| Compound | Space group | Case | Theory | Remark | Heat of formation [eV per atom] |
|---|---|---|---|---|---|
| Sn2AuAg | #123 | - | r²SCAN | - | 0.14 |
| Ga7NP3Bi3 | R3m | - | LDA | doubtful: it includes the strain energy of another functional's geometry | -0.02 |
| W2Ti3C5 | P-6m2 | - | GGA-PBEsol | - | -0.23 |
| RbNaHgF6 | P312 | - | r²SCAN+SOC | - | -1.90 |
| β-TaNO | - | - | optB88-vdW | - | -2.41 |
| Mo3NbHf | #160 | - | HSE | - | -0.08 |
| HCoO2 | #36 | - | RPA@r²SCAN | - | -1.10 |
| MgY2HfO6 | R-3 | - | LDA | - | -3.68 |
| PtNiCoSc3 | #139 | - | PET-OMat-S (machine-learned potential) | - | -0.70 |
| MoTaN2 | #51 | - | GGA-PBEsol | - | -0.88 |
| Sc2GeO | #194 | - | GGA-PBEsol | - | -1.89 |
| Hg4SeTe3 | #38 | - | optB88-vdW | doubtful: it includes the strain energy of another functional's geometry | -0.06 |
| HgNa2Cs2P2 | #166 | - | BLYP+D3(BJ) | - | -0.40 |
| LaScGe2 | Amm2 | - | r²SCAN | - | -0.80 |
| Zn3Cd3S2Te4 | #156 | - | GGA-PBEsol | - | -0.43 |
| HfGe | #194 | initially wurtzite | GGA-PBEsol | - | -0.22 |
| TiSnSe4 | P-3m1 | - | r²SCAN+D3(BJ) | - | -0.84 |
| Zr6C2N | #162 | - | rMS-RPBEl | - | -0.83 |
| Ti6C5 | #12 | - | LAK | doubtful: it includes the strain energy of another functional's geometry | -0.95 |
| TaAu | P4/nmm | - | r²SCAN+SOC | doubtful: it includes the strain energy of another functional's geometry | -0.13 |
| Zn2Ag4Y | #139 | - | r²SCAN | - | -0.18 |
| Mg2Ge2PN3 | #5 | - | LDA | doubtful: it includes the strain energy of another functional's geometry | -0.67 |
| ZnSc2GeO6 | #148 | - | LDA | - | -2.85 |
| In5N4Sb | I-4 | - | HSE | - | 0.21 |